low-cristobalite SiO₂(101) carrying 4.9 surface-bound Cl per nm², (cyclopentadienyl)tris(dimethylamido)hafnium adsorbed, lateral cell area: 1.63 nm² / transition-state theory on optB88-vdW//r²SCAN+rVV10 (remark: not checked against measurements) / log10 of the first-order rate constant for molecular desorption in s⁻¹ at 150 °C: 9.6 / log10 of the first-order rate constant for molecular desorption in s⁻¹ at 250 °C: 11.2 / log10 of the first-order rate constant for molecular desorption in s⁻¹ at 350 °C: 12.3 / log10 of the first-order rate constant for molecular desorption in s⁻¹ at 450 °C: 13.1